Computed values

crystal; space group; case; experiment; functional; remark; result
rock-salt CaO; -; -; a = 4.811 Å (fcc, 298 K), density 3.37 g/cm³ (lime); DFT (LDA); -; "a 4.710 Å; ρ_calc 3.566 g/cc; average distance from each atom to its closest neighbor 2.355 Å"
scheelite-type NaO4I; I41/a; -; formation enthalpy -429.3 kJ/mol (298.15 K); MACE-MPA-0 (machine-learned potential); -; ΔE_f -0.84 eV/atom
tetragonal Sr2HfRuO6; No. 87; -; -; SevenNet-l3i5 (machine-learned potential); without LO-TO splitting; highest phonon wavenumber at q = 0 (without LO–TO splitting) 784 cm^-1
rhombohedral Sc2AlGaO6; No. 146; -; -; DFT-PBE; -; calculated lowest direct bandgap 4.846 eV
tetragonal Na2MgZnAs2; No. 115; biaxially strained by +2% in the (001) plane, cell otherwise fixed; -; DFT-PBEsol; without LO-TO splitting; highest phonon wavenumber at q = 0 (without LO–TO splitting) 293 cm^-1
LiNiAl2; Fm-3m; -; -; PET-OMAD-S (machine-learned potential); -; lowest q = 0 optical phonon frequency ν_opt (minus sign if imaginary) 216.2 cm^-1
alpha-AuO2F6; -; uniaxially strained by -3% along [100], zero transverse strain; -; r2SCAN+D3(BJ); doubtful: the average over energy may be far from the value at the Fermi level itself, and can even change the other way; N(E) within ~0.2 eV of E_F 0.671 states/eV per atom
BiVO3; P4mm; -; -; DFT (LDA); -; "N(E) within ~0.2 eV of E_F 0.460 states/eV per atom; spin polarization near E_F 82.16 %; largest atomic spin magnetic moment 1.795 Bohr magnetons"
Sn3GeS2Se6; P-3m1; -0.8% biaxial strain in the (0001) plane; -; PBE+D3(BJ); -; strain component in the direction normal to (0001) 0.835 %
PbSnI6; R3; -1.6% uniaxial strain along [11-20]; -; r2SCAN+D3(BJ); -; "a 7.635 Å; lattice parameter c 20.21 Å; ρ_calc 5.369 g/cc; average distance from each atom to its closest neighbor 2.929 Å; shortest I–neighbor distance in the first coordination shell 2.884 Å; longest I–neighbour distance in the first coordination sphere 3.243 Å"
hcp Ru; P63/mmc; -1% biaxial strain in the (0001) plane; -; DFT-PBEsol; -; strain component in the direction normal to (0001) 0.547 %
zinc-blende AlSb; -; fixed GaSb cell; unstrained AlSb (zincblende, F-43m): bulk modulus 57 GPa (EDXD); SevenNet-l3i5 (machine-learned potential); -; bulk modulus 57 GPa
B2 PdAl; -; biaxially strained by +1% in the (110) plane, cell otherwise fixed; -; MEAM (force field); without LO-TO splitting; highest phonon wavenumber at q = 0 (without LO–TO splitting) 252 cm^-1
K5NiAs2; P63/mmc; -; -; DFT-PBE; -; ΔE_f -0.29 eV/atom
tetragonal Sr2VPtO6; No. 123; -; -; LAK; doubtful: it includes the strain energy of another functional's geometry; ΔE_f -2.38 eV/atom
Hf2TiO6; Immm; -; -; DFT-PBE; -; average volume per atom 10.4 Å3/atom